Calculated properties

## Cr impurity at the bcc-Mo Σ13(431)[-111] STGB, site of lowest segregation energy, one solute atom per 1.01 nm²
r²SCAN results
shortest Cr–Mo interatomic distance involving the solute: 2.41 Å
Bader charge of solute Cr: 0.06 e
Hirshfeld-partitioned magnetic moment of solute Cr: 0.00 μ_B
Voronoi volume of the Cr solute: 14.6 Å^3